DFT results

r2SCAN with HSE06 band edges run on CaGe2O5 (P-1) finished: p-type pinning energy E_pin(p) − E_VBM = 1.14 eV, n-type Fermi-level limit below the conduction band edge = 0.19 eV
DFT (r2SCAN) run on L12 Pd3Sn (Pm-3m), (110) surface, ending in half a plane of PdSn over 2 Pd finished: outward relaxation of surface Pd atoms relative to the slab center = -0.11 Å, outward relaxation of surface Sn atoms relative to the slab center = -0.20 Å
hybrid DFT (HSE06) run on Cu2O (Pn-3m), Na on Cu's site (remark: shallow levels aren't counted) finished: only stable defect charge = 0 e
r2SCAN+rVV10 with HSE06 band edges run on C17H16N2 (P-1), V_H defect, Wyckoff 2i, x = 0.44, y = 0.54, z = 0.37, at equilibrium with the decomposition phases finished: defect formation energy E^f for a mid-gap Fermi level = 1.66 eV